Crystal  Space group  System  Theory  Result
InNbS4  P1  NM calculation  r²SCAN+rVV10  atomic volume 22.1 Å3/atom
BiSc2Se5  R-3m  -  r²SCAN+rVV10  net spin moment 0.00 Bohr magnetons per atom